We ran PET-MAD-S 1.6+D3(BJ) (machine-learned potential) on an isolated sheet of Bi4TeS5 and found that its energy of formation is -0.36 eV per atom.